Calculated properties

| Compound | Case | Method | Remark | Free surface segregation energy E_seg (bulk Mo interstitial reference, most stable site on either fracture surface, exothermic negative) [eV] |
|---|---|---|---|---|
| C at the Σ9 (221)[1-10] symmetric tilt grain boundary in bcc Mo | one solute atom per 0.89 nm² | r2SCAN | not checked against measurements | -1.69 |